Simulation summary

| formula | space group | system | method | remark | net magnetization [μB per atom] |
|---|---|---|---|---|---|
| Lu2Y3V2O12 | C2/m | - | PBE+U | - | 0.05 |
| Hf3Co2Si3 | Cmcm | - | PBE | - | 0.05 |
| CrAsS4 | - | sheet, biaxial in-plane strain ε = +0.75% | LDA+U | not the ground state | 0.50 |
| Li2MnF6 | P-3m1 | -1% biaxial strain in the (0001) plane | PBEsol | - | 0.33 |
| CaV4Ag3O12 | Im-3 | - | PBE+U | - | 0.05 |
| Cu2Cr2PAs | P4mm | [110], [001] shear strain component = +1.8% | PBEsol | - | 0.03 |
| PtCo3SiS2 | R-3m | - | PBEsol | - | 0.36 |
| Co2PtCu | Cm | - | r²SCAN | - | 1.04 |
| CuCrO2 (copper(I) chromite) | C2/m | ε_biax = -1% in the (001) plane | PBEsol | - | 0.00 |
| GdCrB4 | Pbam | - | PBE+U | - | 0.00 |
| Sr2ZrRuO6 | I4/m | +3.6% (001) biaxial strain, out-of-plane dimension fixed | PBEsol | - | 0.20 |
| Ba2CaMn3O6 | Fmmm | - | PBE+U | - | 0.00 |